First-principles data

crystal & symmetry & case & method & remark & result & expt. \\
\hline
cotunnite hafnium oxide & - & ε = -3% along [010], all other strain components zero & HSE06 & - & calculated minimum direct energy gap 4.679 eV & unstrained HfO2 (phase not stated): smallest direct gap 5.9 eV \\
K$_{4}$CdAs$_{2}$ & R-3m, no. 166 & using the K$_{4}$CdP$_{2}$ cell parameters & HSE06 & - & calculated minimum direct energy gap 1.506 eV & - \\
CaZn$_{3}$Au$_{4}$ & P4/mmm, no. 123 & - & PBEsol & - & density of states within about 0.2 eV of the Fermi energy 0.304 states/eV per atom & - \\
CdHgZn$_{2}$Te$_{2}$Se$_{2}$ & Cm, no. 8 & - & r2SCAN+D4 & doubtful: it includes the strain energy of another functional's geometry & ΔE$_{f}$ -0.5 eV per atom & - \\
NaRhBr$_{6}$ & R-3, no. 148 & - & HSE06 & without LO-TO splitting & highest phonon wavenumber at q = 0 (without LO–TO splitting) 239 cm-1 & - \\
NbIrCo & P6$_{3}$/mmc, no. 194 & at p = 12 GPa & r2SCAN & - & average volume per atom 13 Å^3/atom & - \\
B$_{4}$N$_{3}$P & P3m1, no. 156 & - & HISS & - & calculated bandgap energy 0.0 eV & - \\
ZrCr$_{5}$Ga$_{2}$ & P-4m2, no. 115 & - & r2SCAN & - & theoretical density 7.654 g cm⁻³; avg. NN distance r$_{NN}$ 2.299 angstrom; a 4.779 angstrom; unit-cell edge length c 4.662 angstrom; average distance from the Zr site to its 2 nearest neighbors 2.331 angstrom & - \\
LaTiAu$_{2}$Ga & I-4m2, no. 119 & - & HSE06 & - & density of states within about 0.2 eV of the Fermi energy 0.556 states/eV per atom; isotropic shear modulus μ (Hill approximation) 27.46 GPa; polycrystalline Young's modulus (Hill) 75.60 GPa; C11 120.3 GPa; C12 91.12 GPa; C13 91.96 GPa & - \\
Rb$_{2}$SrPb$_{2}$Se$_{4}$ & C2/m, no. 12 & - & r2SCAN & - & ε$_{s}$ 12 & - \\
tin sesquioxide & P2$_{1}$/c, no. 14 & - & MACE-MPA-0 (machine-learned potential) & - & ΔE$_{f}$ -1.6 eV per atom & - \\
calcium phosphide & P-3m1, no. 164 & - & PBEsol & - & lowest Γ-point phonon frequency excluding acoustic modes (imaginary reported as negative) 142.6 cm-1 & - \\